Simulation summary

- Ru(0001)-(2×2) with 0.25 ML of O in hcp sites, N atom (in C4H11NSi; bonded to 2 C and Si, and to Ru of the surface) of reacted SiH3(NEt2) (split into C4H11NSi (on O and Ru) and 2 × H (on Ru)), θ = 0.99 nm⁻²: RPBE ΔSCF on r2SCAN+rVV10 geometries (remark: not checked against measurements; other products may be lower) core-level N 1s binding-energy shift (relative to N bonded to 2 C and Si in gaseous SiH3(NEt2), after adding the adsorbate-free surface's work function) -0.31 eV
- wurtzite AlN (P63mc), Ti on Al's site next to Y on Al's site, charge +1, atom: N with 1 Ti at 1.88 Å, 2 Al at 1.89 Å and 1 Y at 2.20 Å, 1.9 Å from the defect: PBEsol ΔSCF on r2SCAN geometries (remark: such values missed their lab check) core-level N 1s binding-energy shift (relative to the perfect crystal) 0.46 eV
- Si3N4 on the polar faces of GaN, N atom (bonded to 1 H at 1.01 Å and 3 Ga at 1.95 to 1.96 Å; bonded to the added H; 6.2 Å into the GaN from the interface at the N face (000-1) of GaN) at interstitial H (charge +1; 5.2 Å into the GaN from the interface at the N face (000-1) of GaN) in a stack: r2SCAN ΔSCF on HSE06 geometries (remark: atoms' shifts narrowly missed their lab check; one small model of the interface) core-level N 1s binding-energy shift (relative to the same atom without the defect) 1.27 eV
- bare monoclinic ZrO2(-111), N atom (bonded to 2 N, and to Zr of the surface) of intact adsorbed benzotriazole, coverage 0.75 per nm²: HSE06 ΔSCF on r2SCAN+rVV10 geometries (remark: not checked against measurements; less sure, as electrons probably drifted into a level that the hole pulls down) core-level N 1s binding-energy shift (relative to N bonded to 2 N in gaseous benzotriazole) 0.74 eV